DFT results

## ordered Hf0.5Zr0.5O2 [Pc], Al–Ti defect pair (Al_Hf–Ti_Hf), polar orthorhombic phase, Hf and Zr in alternate (001) planes, charge -2, spin 1/2, about C1 symmetry, nucleus: Ti with 6 O at 1.98 to 2.19 Å, part of the defect and with the most spin
PBEsol on HSE06 geometries results
remark: not checked against measurements
⁴⁷Ti QCC: 34.9 MHz